{"formula": "TiCoAl5", "sg": "P4/mmm", "xc": "PET-OMat-S (machine-learned potential)", "remark": "without LO-TO splitting", "highest Γ-point phonon frequency [cm^-1]": 368}